Calculated properties

Formula, Case, Theory, Remark, VL shift upon adsorption [eV], Modulus of the adsorbate's Hirshfeld-projected spin magnetic moment [Bohr magnetons]
"atomic H adsorbed on Si(100)-(2×1), with one OH and one H on each dimer, and every OH on the same side of the row", 0.85/nm² coverage, r2SCAN+rVV10, a bond of the surface opens, -0.05, 0.03